Calculated properties

compound & system & method & remark & result \\
\hline
N on Si's site with added H near the interface of SiO2 on Si0.75Ge0.25(001) strained to Si & 2.4 Å deep in Si$_{0.75}$Ge$_{0.25}$, measured from interface 1 & hybrid DFT (HSE06) & one site in one model; this method missed its lab check & isotropic Si-29 hyperfine coupling of the atom with the most spin (charge state -1) -364.9 MHz \\
a Si vacancy near the interface of SiO2 on Si(111) & 4.0 Å into the Si from interface 1, at a site bonded to 4 Si & hybrid DFT (HSE06) & one site in one model; this method missed its lab check & isotropic Si-29 hyperfine coupling of the atom with the most spin (charge state -1) -411.8 MHz \\
interstitial Si near the interface of Si4O5N2 on Si(001) & 1.6 Å into Si from interface 1, 5 Si bonds at q = +2, 4 Si bonds at q = -1 & hybrid DFT (HSE06) & one site in one model; the defect moves or rebonds away from this site; this method missed its lab check & isotropic Si-29 hyperfine coupling of the atom with the most spin (charge state +1) -18.4 MHz \\
N on Si's site near the interface of pseudomorphic Si0.75Ge0.25 on Si(001) & 0.3 Å into the Si from interface 1, at a site bonded to 4 Si & hybrid DFT (HSE06) & one site in one model; this method missed its lab check & isotropic Si-29 hyperfine coupling of the atom with the most spin (charge state 0) -248.4 MHz \\
H_i near the interfaces of the HfO$_2$/SiO$_2$/Si(110) stack & 6.5 Å into Si from interface 1, upper Si(110)/SiO$_2$ interface, 2 Si bonds at q = +1, 1 Si bonds at q = -1 & hybrid DFT (HSE06) & one site in one model; this method missed its lab check & isotropic Si-29 hyperfine coupling of the atom with the most spin (charge state 0) -110.5 MHz \\
an O vacancy with added H and F near the interface of monoclinic HfO2(001) on amorphous SiO2 & 0.2 Å into the monoclinic HfO2 from interface 1 & hybrid DFT (HSE06) & one site in one model; this method missed its lab check & isotropic Si-29 hyperfine coupling of the atom with the most spin (charge state -1) -930.3 MHz \\
Si vacancy near the interface in a HfO$_2$/SiO$_2$/Si$_{0.75}$Ge$_{0.25}$(001) stack, Si$_{0.75}$Ge$_{0.25}$ strained to Si & 1.6 Å from interface 4 on the Si$_{0.75}$Ge$_{0.25}$ side, lower Si$_{0.75}$Ge$_{0.25}$ (001) abutting SiO$_2$, 4×Si coordination & hybrid DFT (HSE06) & one site in one model; the defect moves or rebonds away from this site; this method missed its lab check & isotropic Si-29 hyperfine coupling of the atom with the most spin (charge state +1) -313.7 MHz \\
F added to a regular Si-Si bond near the interface of SiO$_2$ on unstrained Si$_{0.25}$Ge$_{0.75}$(001) & 0.7 Å deep in Si$_{0.25}$Ge$_{0.75}$, measured from interface 2 & hybrid DFT (HSE06) & one site in one model; this method missed its lab check & isotropic Si-29 hyperfine coupling of the atom with the most spin (charge state 0) -452.1 MHz \\
interstitial O near the interface of Hf0.5Zr0.5O2/SiO2 on Si(001) & 0.9 Å into the amorphous SiO2 from interface 1, the upper (001) face of Si against SiO2, bonded to 2 Si at charge +1, bonded to 2 Si at charge -2 & hybrid DFT (HSE06) & one site in one model; its rebonding leaves an atom further out short of a bond; the defect moves or rebonds away from this site; this method missed its lab check & isotropic Si-29 hyperfine coupling of the atom with the most spin (charge state -1) -267.3 MHz \\
O vacancy near the interface in Al$_2$O$_3$/SiO$_2$/Si(001) & lower Si(001)/a-SiO$_2$ interface (interface 4), 2.6 Å into the a-SiO$_2$, site bonded to 2 Si & hybrid DFT (HSE06) & one site in one model; the defect moves or rebonds away from this site; this method missed its lab check & isotropic Si-29 hyperfine coupling of the atom with the most spin (charge state +1) -484.0 MHz \\
O on C's site with added H near the interface of nitrided SiO2 on the polar faces of 4H-SiC & d = 6.8 Å into 4H-SiC, interface 1, 4H-SiC (0001) (Si face)/nitrided SiO$_2$ & hybrid DFT (HSE06) & one site in one model; this method missed its lab check & isotropic Si-29 hyperfine coupling of the atom with the most spin (charge state +2) 0.0 MHz \\
O vacancy near the a-SiO$_2$/monolayer-MoS$_2$ interface & layer: amorphous SiO$_2$, distance from interface 2: 6.5 Å, bonded atoms: 2 Si & HSE06+D3(BJ) & one site in one model; this method missed its lab check & isotropic Si-29 hyperfine coupling of the atom with the most spin (charge state +1) -1214.4 MHz \\
V_Ge center in the near-interface region of SiO$_2$-on-Si$_{0.5}$Ge$_{0.5}$(001) with Si$_{0.5}$Ge$_{0.5}$ strained in plane to Si & 3.3 Å into Si$_{0.5}$Ge$_{0.5}$ from interface no. 2, site having 2 Ge and 2 Si atoms as bonding partners & hybrid DFT (HSE06) & one site in one model; this method missed its lab check & isotropic Si-29 hyperfine coupling of the atom with the most spin (charge state +1) -191.5 MHz \\